Calculated properties

[r2SCAN+rVV10] SiAs2Se7 in P1, #1: density = 4.17 g/cm³, energy above competing phases = 69 meV/atom, cohesive energy = 3.14 eV/atom
[r2SCAN+rVV10] AuCaAs in P6_3/mmc, #194: density = 7.85 g/cm³, cohesive energy = 4.01 eV/atom, states at Fermi level = 0.029 per eV per atom
[rev-vdW-DF2] La2SI2 in R-3m, #166: density = 5.56 g/cm³, energy above competing phases = -41 meV/atom, states at Fermi level = 0.31 per eV per atom
[r2SCAN meta-GGA] NbYTlO2 in P1, #1: density = 7.65 g/cm³, energy above competing phases = 128 meV/atom, cohesive energy = 5.92 eV/atom, states at Fermi level = 0.25 per eV per atom